When Ga<sub>Si</sub>–Te<sub>Si</sub> in diamond cubic silicon (charge 0, spin 1/2, about C3v symmetry, nucleus: Si with 4 Si at 2.35 to 2.36 Å, 5.77 Å from the atom with the most spin, mean of 3 alike) is calculated with DD-PBE0 on HSE06 geometries (remark: the cell is far too small for this state; sensitive to the k-mesh; the isotropic part lacks core polarization), the isotropic HFCC of ²⁹Si is -22.0 MHz and the ²⁹Si anisotropic HFCC A<sub>aniso</sub> (A∥ = A<sub>iso</sub> + 2A_aniso) is -0.20 MHz.
We ran DD-PBE0 on HSE06 geometries on Cl<sub>C</sub>–Sc<sub>Si</sub> in 4H-silicon carbide (space group P6<sub>3</sub>mc) (4H polytype, charge +1, spin 1/2, on the quasi-cubic site of C and the quasi-cubic site of Si, about Cs symmetry, nucleus: Si with 4 C at 1.89 to 1.90 Å and 1 Si at 2.61 Å, 2.61 Å from the atom with the most spin, mean of 2 alike) (remark: the isotropic part lacks core polarization) and found that its isotropic HFCC of ²⁹Si is -15.8 MHz and its ²⁹Si anisotropic HFCC A<sub>aniso</sub> (A∥ = A<sub>iso</sub> + 2A_aniso) is -1.79 MHz.
When B<sub>Si</sub>–Y<sub>Hf</sub> in zircon-type hafnium silicate (charge -1, spin 1/2, about Cs symmetry, nucleus: Si with 4 O at 1.62 to 1.63 Å, 4.84 Å from the atom with the most spin) is calculated with HSE06 (remark: the isotropic part lacks core polarization), the isotropic HFCC of ²⁹Si is 1.03 MHz and the ²⁹Si anisotropic HFCC A<sub>aniso</sub> (A∥ = A<sub>iso</sub> + 2A_aniso) is -0.33 MHz.
When Ge<sub>Si</sub>–Sn<sub>Si</sub> in α-quartz silica (space group P3<sub>2</sub>21) (charge -1, spin 1/2, about C1 symmetry, nucleus: Si with 4 O at 1.58 to 1.63 Å, 3.34 Å from the atom with the most spin) is calculated with DD-PBE0 on HSE06 geometries (remark: a lower, rearranged state exists; the isotropic part lacks core polarization), the isotropic HFCC of ²⁹Si is -11.7 MHz and the ²⁹Si anisotropic HFCC A<sub>aniso</sub> (A∥ = A<sub>iso</sub> + 2A_aniso) is -0.75 MHz.